GGA-PBEsol gives the (11-20) facet of BaIrNiCu (No. 160) (film 8.4 angstroms in thickness) a mean density of states in a window of roughly ±0.2 eV centred on EF of 1.111 states/eV per atom.
r²SCAN predicts that Pt-site Cu in PtCoO2 (No. 166) (substitution level 1/7) has an a-axis length of 2.814 Å, a lattice parameter c of 17.77 Å, a mean dopant–neighbour distance over the 2 closest atoms of 1.958 Å and a per-atom volume change ΔV/V0 of -0.672 %.
r²SCAN predicts that Te-site P in Mg2CdHgTe4 (No. 82) (substitution level 1/16) has a substitution energy of 1.8 eV.
vdW-DF-cx gives Sc3Ru2Ni (No. 123) (remark: doubtful) a mean density of states in a window of roughly ±0.2 eV centred on EF of 0.403 states/eV per atom.
HSE predicts that As-site Sb in γ-SrRh2As2 (substitution level 1/10) has a substitution energy of 0.5 eV.
rev-vdW-DF2 predicts that a sheet of WSSe (No. 62) (2-layer stack) has a directional harmonic mean hole mass ⟨1/mh*⟩⁻¹ of 1.078 m₀.
BEEF-vdW gives Ag2CuSbSe4 (No. 121) a mean density of states in a window of roughly ±0.4 eV centred on EF of 0.429 states/eV per atom.
HSEsol gives the (001) surface of MgZr2N3 (Pnma) (9.5 Å film) a WF of 2.4 eV.
BLYP gives Ti-site Ir in A15 Ti3Pt (substitution level 1/24) a mean density of states in a window of roughly ±0.4 eV centred on EF of 1.139 states/eV per atom.
GGA-PBEsol predicts that Sb substituting for Ta in K3HfTa2O9 (P-3m1) (1 in 6) has a substitution energy of 5.4 eV.
MS0 gives the (100) facet of TaIrO4 (No. 12) (film 11.9 angstroms in thickness) (remark: doubtful: it includes the strain energy of another functional's geometry) an E_surf of 1.6 J/m^2.
MS0 predicts that a neutral In-on-I antisite defect (site 1 of 3) in TlIn4I5 (No. 166) (calculated in a cell of 30 atoms) has a M_tot per cell of 2 Bohr magnetons and a maximum spin magnetic moment on a single atom of 0.244 Bohr magnetons.
SevenNet-l3i5 (machine-learned potential) predicts that Ba3SrSn2O8 (No. 8) has a largest normal-mode wavenumber at the simulation cell's Brillouin-zone center of 667.2 cm-1 and an energy of mixing ΔE_mix (reference states: Sr2SnO4 and Ba2SnO4, both in space group Cmce) of 11.19 meV per atom.
LDA gives the (100) facet of NbRu3 (No. 139) (film 3.8 angstroms in thickness) a WF of 4.5 eV.
GGA-PBEsol predicts that Ti2NbC2N (I4mm) has a lowest ω_opt(Γ) (< 0 if imaginary) of 210.5 cm-1.
DD-PBE0 predicts that O-site S in Ba2LaTaO6 (No. 148) (substitution level 1/18) has a calculated maximum gap around the Fermi energy of 4.595 eV and a calculated HOMO-LUMO gap of 4.595 eV.
rSCAN gives Te substituting for Se (site 2 of 4) in Li2ZnSnSe4 (Pc) (1 in 16) (remark: doubtful: it includes the strain energy of another functional's geometry) a substitution energy of 0.7 eV.
r²SCAN gives Fe (No. 225) a mean density of states in a window of roughly ±0.2 eV centred on EF of 0.796 states/eV per atom, an average band velocity magnitude at EF of 4.462 10⁵ m/s and a spin polarization around the Fermi energy of -67.03 %.
MS-PBEl predicts that Se-site P (3-fold site) in CuBSe2 (No. 12) (substitution level 1/16) (remark: doubtful: it includes the strain energy of another functional's geometry) has a substitution energy of 0.9 eV.
HSEsol predicts that a sheet of Sn2PtSe6 (P-31m) (4 layers) has a calculated smallest direct gap of 1.761 eV.
HSE predicts that the (0001) facet of NiGeO3 (No. 148) (film 13.6 angstroms in thickness) has an E_surf of 0.8 J/m^2.
r²SCAN gives Sr4Pb4S4TeSe3 (No. 160) a directional harmonic mean hole mass ⟨1/mh*⟩⁻¹ of 0.414 m₀ and an energy of mixing ΔE_mix (reference states: SrPbSSe and SrPbSTe, both in space group R3m) of 9.739 meV per atom.
DD-r2SCANH predicts that MgMoN2 (No. 194) has a calculated maximum gap around the Fermi energy of 1.249 eV and a calculated HOMO-LUMO gap of 1.249 eV.
TM gives α-FeSi2 a mean density of states in a window of roughly ±0.2 eV centred on EF of 0.400 states/eV per atom and an average band velocity magnitude at EF of 2.433 10⁵ m/s.